DFT results

formula & system & theory & remark & result \\
\hline
bare Mo(110) & MoO2Cl2 adsorbed on a full inhibitor layer of N,N-dimethylaniline (bound by PhNMe2 → C8H10N* + ½ H2; 2.0 per nm²), less one molecule per cell,, 1.54 nm² cell, gas at 10 Pa & transition-state theory on r2SCAN+rVV10 & not checked against measurements; with estimated vibrations & log10 of the equilibrium fractional coverage by the intact molecule, ignoring reactions (400 °C) 0.0 \\
SiOCH model surface of methylated a-SiO2 (2.8 Si-CH3/nm², 1.4 OH/nm²) & tricarbonyl(trimethylenemethane)ruthenium adsorbed on a full inhibitor layer of tris(dimethylamino)(methyl)silane (bound by SiMe(NMe2)3 + H* → SiC5H15N2* + C2H7N; 0.7 per nm²), 1.45 nm² cell, gas at 10 Pa & transition-state theory on HSE06-D3(BJ)//r2SCAN+rVV10 & not checked against measurements; one patch of a glass that a learned potential made; the slab may have a lower form; with estimated vibrations & log10 of the equilibrium fractional coverage by the intact molecule, ignoring reactions (250 °C) -8.4 \\
clean TiN(100) surface & WF6 adsorbed on a full inhibitor layer of aniline (bound by aniline → C6H6N* + ½ H2; 4.5 per nm²), less one molecule per cell,, 1.78 nm² cell, gas at 10 Pa & transition-state theory on r2SCAN+rVV10 & not checked against measurements; it binds more strongly between the inhibitors; the adsorbed precursor is ionized, so this holds only at about one per cell; with estimated vibrations & log10 of the equilibrium fractional coverage by the intact molecule, ignoring reactions (400 °C) -7.0 \\
amorphous Si3N4 with 4.3 NH2 and 4.3 NH per nm² & (cyclopentadienyl)tris(dimethylamido)hafnium adsorbed on a full inhibitor layer of acetylacetone (enol) (bound by Hacac + NH2* → C5H7O2* + NH3; 3.4 per nm²), less one molecule per cell,, 1.16 nm² cell, gas at 10 Pa & transition-state theory on ωB97M-V//r2SCAN+rVV10 & not checked against measurements; one patch of a glass that a learned potential made; the slab has a lower form; with estimated vibrations & log10 of the equilibrium fractional coverage by the intact molecule, ignoring reactions (250 °C) -5.9 \\
amorphous Al2O3 surface bearing 7.2 OH groups per nm² & MoO2Cl2 adsorbed on a full inhibitor layer of (diethylamino)trimethylsilane (bound by SiMe3(NEt2) + H* → SiC3H9* + C4H11N; 2.7 per nm²), less one molecule per cell,, 1.11 nm² cell, gas at 10 Pa & transition-state theory on rev-vdW-DF2//r2SCAN+rVV10 & not checked against measurements; one patch of a glass that a learned potential made; the slab has a lower form; with estimated vibrations & log10 of the equilibrium fractional coverage by the intact molecule, ignoring reactions (400 °C) -6.6 \\
amorphous TiO2 surface bearing 4.1 OH groups per nm² & tetrakis(dimethylamido)hafnium adsorbed on a full inhibitor layer of acetylacetone (enol) (bound by Hacac + OH* → C5H7O2* + H2O; 2.0 per nm²), less one molecule per cell,, 1.46 nm² cell, gas at 10 Pa & transition-state theory on HSE06-D3(BJ)//r2SCAN+rVV10 & not checked against measurements; one patch of a glass that a learned potential made; with estimated vibrations & log10 of the equilibrium fractional coverage by the intact molecule, ignoring reactions (250 °C) -2.6 \\
Co(0001) surface with a full monolayer of hydrogen adsorbed at fcc sites & butanethiol adsorbed, 0.84 nm² cell, gas at 10 Pa & transition-state theory on optB88-vdW//r2SCAN+rVV10 & not checked against measurements & log10 of the equilibrium fractional coverage by the intact molecule, ignoring reactions (250 °C) -6.7 \\
bare Ru(0001) & bis(ethylcyclopentadienyl)ruthenium adsorbed on a full inhibitor layer of HCOOH (bound by HCOOH → CHO2* + ½ H2; 7.6 per nm²), less one molecule per cell,, 1.57 nm² cell, gas at 10 Pa & transition-state theory on r2SCAN+rVV10 & not checked against measurements; with estimated vibrations & log10 of the equilibrium fractional coverage by the intact molecule, ignoring reactions (250 °C) -6.6 \\
clean TiC(100) surface & HfCl4 adsorbed on a full inhibitor layer of butanethiol (bound by BuSH → C4H9S* + H*; 2.5 per nm²), less one molecule per cell,, 1.21 nm² cell, gas at 10 Pa & transition-state theory on rev-vdW-DF2//r2SCAN+rVV10 & not checked against measurements; with estimated vibrations & log10 of the equilibrium fractional coverage by the intact molecule, ignoring reactions (250 °C) 0.0 \\
hydroxylated monoclinic ZrO2(-111), with 4.5 bridging OH per nm² & MoOF4 adsorbed, 1.33 nm² cell, gas at 10 Pa & transition-state theory on r2SCAN+rVV10 & not checked against measurements; includes a rearrangement of the surface & log10 of the equilibrium fractional coverage by the intact molecule, ignoring reactions (250 °C) 0.0 \\
bare W(110) & MoCl5 adsorbed on a full inhibitor layer of butyl(dimethylamino)dimethylsilane (bound by SiMe2(nBu)(NMe2) → SiC8H20N* + ½ H2; 2.0 per nm²), less one molecule per cell,, 1.48 nm² cell, gas at 10 Pa & transition-state theory on rev-vdW-DF2//r2SCAN+rVV10 & not checked against measurements; its electronic state is in doubt; with estimated vibrations & log10 of the equilibrium fractional coverage by the intact molecule, ignoring reactions (400 °C) 0.0 \\
clean TiSi2(001) with the C54 structure & HfCl4 adsorbed on a full inhibitor layer of (dimethylamino)trimethylsilane (bound by SiMe3(NMe2) → SiC3H9* + C2H6N*; 1.3 per nm²), 1.57 nm² cell, gas at 10 Pa & transition-state theory on rev-vdW-DF2//r2SCAN+rVV10 & not checked against measurements; it binds more strongly between the inhibitors; the slab has a lower form; with estimated vibrations & log10 of the equilibrium fractional coverage by the intact molecule, ignoring reactions (250 °C) -9.2 \\
clean copper (111) surface & bis(ethylcyclopentadienyl)ruthenium adsorbed on a full inhibitor layer of benzotriazole (bound by benzotriazole → C6H4N3* + ½ H2; 4.7 per nm²), less one molecule per cell,, 1.48 nm² cell, gas at 10 Pa & transition-state theory on r2SCAN+rVV10 & not checked against measurements; with estimated vibrations & log10 of the equilibrium fractional coverage by the intact molecule, ignoring reactions (250 °C) -8.6 \\
OH-terminated monoclinic HfO2(-111) (2.3 terminal and 2.3 bridging OH nm⁻²) & HfCl4 adsorbed, 1.31 nm² cell, gas at 10 Pa & transition-state theory on optB88-vdW//r2SCAN+rVV10 & not checked against measurements & log10 of the equilibrium fractional coverage by the intact molecule, ignoring reactions (250 °C) 0.0 \\
(0001)-oriented wurtzite ZnO with a hydroxyl-terminated surface carrying 5.6 bridged OH groups/nm² & (dimethylamino)trimethylsilane adsorbed, 1.08 nm² cell, gas at 10 Pa & transition-state theory on r2SCAN+rVV10 & not checked against measurements; includes a rearrangement of the surface; the polar slab has an unscreened field & log10 of the equilibrium fractional coverage by the intact molecule, ignoring reactions (250 °C) -6.1 \\
amorphous Ta2O5 with 4.7 OH per nm² & tetraisopropoxohafnium adsorbed, 1.27 nm² cell, gas at 10 Pa & transition-state theory on rev-vdW-DF2//r2SCAN+rVV10 & not checked against measurements; one patch of a glass that a learned potential made; the adsorbed molecule has a nearly broken bond; the slab has a lower form & log10 of the equilibrium fractional coverage by the intact molecule, ignoring reactions (250 °C) -0.1 \\